LaCaAuAg (space group F-43m), on the lattice of SrCaAuAg by r²SCAN => total EPC strength λ 0.491, mean free path of electrons at 300 K 5.013 nm
PtSnSb (space group Pmn21) by r²SCAN => total EPC strength λ 0.361, mean free path of electrons at 300 K 11.13 nm